First-principles data

With HSEsol, we obtain for the Ba-In-Pd-Cd compound BaInPdCd (R3m, rhombohedral) a calculated band gap of 0.0 eV.

With DFT-LDA, we obtain for the Ca-Zn-Al compound CaZn2Al2 (P4/nmm, tetragonal) a calculated band gap of 0.0 eV.